Computed values

At the optB88-vdW//rev-vdW-DF2 level, an adlayer of NH on the Al-terminated (110) facet of ZrAl₃ in the D0₂₃ structure (1.47 nm² cell) (remark: not checked against measurements; the surface itself rearranges; at best metastable in rev-vdW-DF2) shows an average formation energy per adsorbed species at 16.3 per square nanometre, relative to NH₃ and H₂ in the gas phase of -0.73 eV.
At the ωB97M-V/SMD//B3LYP-D4 level, the aqueous oxidation of the Si-Ge bond of SiH2(OH)-GeH3 (a cluster model of SiGe) by H2O2 with HCl (3 further explicit waters, etchant at 1 mol/L, its parts already together, multistep oxidation) (remark: this method missed its lab check) shows an electronic energy ΔE of the prereaction complex referenced to the free reactants of -36.0 kJ/mol, an electronic energy change from the isolated reactants to the first TS (silicon–oxygen bond formation and 2 hydrogen transfers) of 8.6 kJ/mol, an electronic energy of INT (adduct) relative to infinitely separated reactants of -12.9 kJ/mol, an electronic energy of the second transition state relative to the separated reactants (Ge-O forms, Si-Ge breaks, O-O breaks and 2 H transfers) of 34.9 kJ/mol and an electronic energy of the product complex relative to the isolated reactants of -514.8 kJ/mol.
According to optB86b-vdW on r2SCAN geometries, Os diffusion by exchange with a vacancy in AlSc (Pm3̄m, No. 221) (on Al's site, paired with a vacancy of Al) (remark: the same calculation in r2SCAN missed its lab check) has a diffusion activation energy at constant vacancy concentration of 2.73 eV.
According to r2SCAN, an O vacancy near the interface of HfO2 on In-terminated InP(001) (0.3 Å into the amorphous HfO2 from interface 1, the upper cation-terminated (001) face of InP against HfO2, at a site bonded to 1 Hf + 2 In, Fermi level at the VBM of InP, against O2 molecules) (remark: one site in one model; includes a wider rearrangement of the stack; not checked against measurements) has a formation energy of the +1 charge state of 1.69 eV and a formation energy of the 0 charge state of 2.42 eV.
According to HSE06 ΔSCF on r2SCAN+rVV10 geometries, a Zr atom (in C6H18N3Zr; bonded to 3 N, and to 2 O of the surface) of the adsorbed product of the step O-H* + Zr(NMe2)4 → O-Zr(NMe2)3* + HNMe2 on amorphous Ta2O5 with 4.7 OH per nm² (coverage 0.79 per nm²) (remark: not checked against measurements; one small patch, and a learned potential made the glass; the surface is metastable, as it has a lower form; the product may have lower forms; less sure for a transition metal in a compound) has a CLS of Zr 3d5/2 relative to Zr coordinated to 4 N in Zr(NMe2)4 vapour of 0.13 eV.
At the PBEsol level, polar orthorhombic (Pca21) Hf0.5Zr0.5O2 with Be on 3.12% of the cation sites and compensating vacancies on 1.56% of the O sites (clamped to the polar phase's (001) plane at +2% biaxial strain, in its own lowest orientation, one quasi-random Zr16Hf15BeO63 cell) (remark: not checked against measurements) shows a smallest of the three pseudocubic lattice parameters of 4.977 Å, an intermediate pseudocubic lattice parameter of 5.133 Å and a longest pseudocubic lattice parameter of 5.342 Å.
According to HSE06 (relaxed in HSE06), Cl on O's site in amorphous InGaZnO4 (cooled at 270 K/ps) (at an O site originally bonded to Zn at 1.87 Å, Zn at 1.98 Å, In at 2.08 Å, In at 2.22 Å) (remark: a learned potential made the glass; not checked against measurements; one site in one model; includes a lasting rearrangement of the glass) has an energy of reaction of ½Cl₂ with the oxygen vacancy of charge 0 to give a filled site of charge +1 (Fermi level at the bottom of the conduction band, negative if energetically favourable) of -2.79 eV and an energy of reaction of ½Cl₂ with the oxygen vacancy of charge +2 to give a filled site of charge +1 (Fermi level at the bottom of the conduction band, negative if energetically favourable) of -3.54 eV.
At the rev-vdW-DF2 level, surface-bound CH₃C(O)CHC(CH₂)O on aluminum-terminated Ni₂Al₃(101̄1) (remark: this method missed its lab check) shows an E_form (ref. CH₄(g), H₂O(g), H₂(g)) of 1.86 eV.
According to r2SCAN+rVV10 on rescaled rev-vdW-DF2 geometries, one Nb dopant at a first-layer Ta lattice site of the Ta(110) slab (remark: the same calculation in rev-vdW-DF2 missed its lab check on pure metals) has a substitutional energy of Nb at the Ta site (μ_Nb and μ_Ta from the pure solids) of -0.22 eV and an E_segr from a like site at 4.6 Å depth to this site (negative if exothermic) of -0.22 eV.
According to ωB97M-V/C-PCM//B3LYP-D4, the aqueous cleavage of the Al-P bond of AlCl2(H2O)-PH2 (a cluster model of AlP) by OH⁻ (3 further explicit waters, etchant at 1 mol/L, hydrolysis) (remark: this method missed its lab check; the change with temperature is unreliable; a lower path may exist; the metal has fewer neighbors than in many solids, so may react far more easily than its film; the metal may hold too few waters; ωB97M-V's barriers on metals are below measured ones) has a decadic logarithm of the Eyring–Polanyi rate per bond in s⁻¹ at 80 °C with etchant at 1 mol dm⁻³ of 6.7.
According to HSE06, a Cl–N defect pair (Cl(C)–N(C)) in 4H-carborundum (in its lowest form at each charge) (remark: not checked against measurements) has an ε(+2/+1) − E_VBM at ΔV/V = -1.5% (hydrostatic) of 2.259 eV, an ε(+2/+1) − E_VBM at ΔV/V = +1.5% (hydrostatic) of 2.222 eV, a defect level E(+2/+1) − Ev, (001) biaxial strain of -2% of 2.201 eV, a defect level E(+2/+1) − Ev, (001) biaxial strain of +2% of 2.077 eV, a (+2/+1) charge transition level above the VBM at -1% strain under uniaxial stress along [100], most favorable defect orientation of 2.192 eV and a (+2/+1) charge transition level above the VBM at +1% strain under uniaxial stress along [100], most favorable defect orientation of 2.205 eV.
At the r2SCAN with semicore states level, a Ga atom (bonded to 6 O at 1.92 to 2.18 Å) in amorphous Ga2O3 (defect-free, quenched sample 8) (remark: such values missed their lab check; a learned potential made the glass) shows a gallium-71 quadrupolar coupling C_Q of 23.5 MHz.
According to r2SCAN, a single interstitial Ni atom in a-AlN (charge 0, mean over cells) (remark: not checked against measurements; a learned potential made the glass; a lower path may be missing) has a diffusion barrier for 10 Å of travel starting at the global-minimum site of 2.73 eV.
According to r2SCAN+rVV10, CoCp2 adsorbed on Si(110), with one H on each top Si atom (coverage 0.80 per nm², intact) has an adsorbate net charge from Bader analysis of 0.05 e, a change in vacuum level on adsorption of -0.28 eV and an absolute Hirshfeld spin moment of the adsorbate of 0.96 μB.
According to r2SCAN, Ni at the (11-23)[1-100] symmetric tilt grain boundary in hcp Ru (substituting on the most compressed Ru site, one solute atom per 0.83 nm²) (remark: this method missed its lab check) has an E_seg vs. substitutional solute in bulk Ru (E_seg < 0: segregation favored) of -0.18 eV.
According to r2SCAN+rVV10, a Li atom occupying an Al lattice site (Li(Al)) in Al₄Sb₃As (P4̄3m, No. 215) (an ordered alloy) has an unpaired electron count at charge 0 of 0.0, an unpaired electron count at charge -1 of 1, an unpaired electron count at charge -2 of 0.0 and a m_loc(Li), q = -1, PAW-sphere projection of 0.01 μB.
According to HSE06+D3(BJ)//r2SCAN+rVV10, a single V adatom on a MoTe₂ monolayer (remark: the same calculation in r2SCAN+rVV10 missed its lab check on metal adatoms) has an adsorption energy referenced to the isolated gas-phase atom (negative if bound) of -1.781 eV.
At the r2SCAN with HSE06 band edges level, a Sn atom occupying a Si lattice site (Sn(Si)) in Si₂CN₄ (silicon carbodiimide nitride) (Aea2, No. 41) (remark: may be too deep; the host's gap may be too narrow) shows a (2−/0) charge transition level above the VBM of 3.65 eV and a (2−/0) charge transition level below the CBM of 2.12 eV.
At the PBEsol on r2SCAN geometries level, a recoiling W atom in WSe2 (2H polytype, bonded to 6 Se, 150-atom cell at 0 K, at r2SCAN+rVV10's lattice, kicked along [0.69 0.31 -1 -0.51], 31° from pointing at a bonded neighbour, on a line that passes 1.3 Å from the Se atom 2.2 Å ahead, one trajectory after a recoil of 27.1 eV) (remark: not checked against measurements) shows a max. PE over trajectory frames (perfect lattice taken as zero) of 18.61 eV.
According to r2SCAN on HSE06 geometries, an Al–N defect pair (Al(Y)–N(O)) in cubic yttrium(III) oxide (charge 0, spin 1/2, on the Y site with 6 O at a mean 2.28 Å, about C1 symmetry, nucleus: O with 3 Y at 2.17 to 2.20 Å, 2.83 Å from the atom with the most spin) has a ¹⁷O NQCC of 0.90 MHz and a local spin population from Voronoi analysis of 0.054 electrons.
According to BEEF-vdW + harmonic transition-state theory on rescaled rev-vdW-DF2 geometries and vibrations, fluorine ingress at the (111) face of rhodium (the most weakly bound atom of an adsorbed layer of 5.3 F atoms/nm² (3 per cell), with the others left on the surface, from its most stable site on the surface to that 2.15 to 4.3 Å deep) (remark: not checked against measurements; a lower route may have been missed) has a log₁₀(k/s⁻¹) at 200 °C of -44.8, a log₁₀(k/s⁻¹) at 300 °C of -34.9 and a log₁₀(k/s⁻¹) at 400 °C of -28.0.
According to r2SCAN+rVV10, the reaction Si-O-H* + LaCp3 → Si-O-La(C5H5)2* + CpH (next cycle's ligand exchange; following O-H* + SiCl4 → O-SiCl3* + HCl and then O-SiCl3* + H2O → O-SiCl2(OH)* + HCl and then O-SiCl2(OH)* + H2O → O-SiCl(OH)2* + HCl and then O-SiCl(OH)2* + H2O → O-Si(OH)3* + HCl; the grafted Si is bonded to one O of the surface) on SiO₂(101) (α-cristobalite, 4.9 single silanols/nm²) (1.63 nm² cell) has a zero-point energy correction to the activation barrier from the adsorbed state of -0.14 eV, a ZPE correction to the TS energy (relative to separated reactants) of -0.12 eV, a zero-point vibrational energy (ZPVE) correction to the adsorption energy prior to reaction of 0.02 eV and a zero-point energy correction to the reaction energy (separated reactants to separated products) of -0.03 eV.
At the PBEsol + non-self-consistent spin-orbit coupling on rescaled r2SCAN geometries level, an unsupported 0.29-nm-thick nanosheet with (110) faces, made of Ta₂Si (ditantalum silicide) (I4/mcm, No. 140) (3 atomic layers, both faces Ta-terminated and cut 0.75 Å above the next Si layer, 300 K, current along [001]) (remark: not checked against measurements; the relaxation wasn't fully converged; functionals differ widely on its moments) shows a ballistic electrical conductance per unit transverse length of 4.10 G₀/nm, a ballistic conductance normalised to cross-sectional area of 1.10 ×10¹⁵ S/m², a ballistic conductance per unit area relative to bulk of 3.38 and a conductivity normalised by its bulk value at the same constant τ of 3.06.
At the PBEsol at r2SCAN's lattice level, a B–H defect pair (B(Ga)–Hᵢ) in zinc-blende gallium monoarsenide (charge +1, Cs symmetry, local vibrational mode: the highest of 6, mainly a stretch of As-H) (remark: the structure may be metastable in r2SCAN; rough, as the stretch pulls hard on its neighbours) shows a vibrational wavenumber in the harmonic approximation using a cell with 64 sites and a single k point of 1946 cm-1.
At the CCSD(T)//ωB97X-D3(BJ) level, the gas-phase dissociation GeMe2(OMe)2 → GeMe(OMe)2 + CH3 (remark: not checked against measurements) shows a bond dissociation energy at 0 K of 3.52 eV.
According to binary-encounter-Bethe (BEB) theory on Hartree-Fock orbitals with an ωB97M-V threshold, gaseous NI (name: nitrogen monoiodide) (remark: this method missed its lab check; its ionization threshold is unsure) has a maximum total electron-impact ionization cross section of 6.44 Å².
According to r2SCAN, the CsCl-type RhAl(110) / N-terminated rock-salt TaN(111) (7 atomic planes) / CsCl-type RhAl(110) junction (listed from the bottom up, matched at 8:12:8 surface cells, strained by up to 2.9%, each crystal's close-packed rows turned from the last one's by 7° then 7°) (remark: this method missed its lab check; an idealized interface; a layer is distorted or partly rebuilt; counted to the lower form of the bare face) has a work of adhesion at the bottom RhAl/TaN interface of 1.37 J/m^2 and a work of adhesion between the TaN and the upper RhAl of 1.28 J/m^2.
According to TASK, a regular Si atom (as a self-trapping site) near the interface of amorphous HfO2 on amorphous SiO2 (2.2 Å into the amorphous SiO2 from interface 1, at a site bonded to 4 O) (remark: one site in one model; shallow levels aren't counted; a charge that is stable in HSE06 wasn't tried in r2SCAN) has a stable charge state q at EF = EV (amorphous HfO₂) of 0.00 e and a q(EF = E_CBM), a-HfO₂ of -2 e.
According to r2SCAN+rVV10, the (210) surface of brookite (Pbca) TiO2 (long axis a, with water at a chemical potential of -1.0 eV from a free molecule's energy at 0 K, lowest termination found) (remark: this method missed its lab check) has a surface formation energy of 0.84 J/m^2.
At the r2SCAN-D4/SMD//B3LYP-D4 with no outer waters and a literature proton hydration energy level, the aqueous-phase deprotonation [Au(C₂HO₄)(H₂O)₃]²⁺ → [Au(C₂O₄)(H₂O)₂]⁺ + H⁺ + H₂O (ligand, in any protonation state: oxalate) (remark: the same calculation in ωB97M-V/SMD missed its lab check; the method's mean absolute error on like measurements is 4.0 log units) shows a pKa (25 °C) of -20.4.
At the PBEsol on HSE06 geometries level, Ga on Al's site next to Mg on Al's site in alpha-Al2O3 (R-3c) (charge 0, spin 1/2, about C1 symmetry, nucleus: O with 4 Al at 1.88 to 2.03 Å, 2.48 Å from the atom with the most spin) shows an isotropic ¹⁷O hyperfine constant A_iso of -11.2 MHz, a ¹⁷O anisotropic HFCC A_aniso (A∥ = A_iso + 2A_aniso) of -25.8 MHz, a ¹⁷O NQCC of -1.10 MHz and a local spin population from Voronoi analysis of 0.160 electrons.
According to RPBE, Al substituting for Ni at the coincidence interface of Si-terminated NiSi2(111) with Ta-terminated WC-type TaN(0001) (one solute atom per 0.88 nm², matched at 7:12 surface cells, rotated by 10.9°, TaN strained by -1% and -1%) (remark: the same calculation in r2SCAN missed its lab check; an idealized interface, with no sites tried inside the TaN; the conductor would break within itself first) has a change in Griffith work of interfacial separation per solute atom (Rice-Wang, negative if embrittling), solute on the TaN fracture surface of 0.51 eV.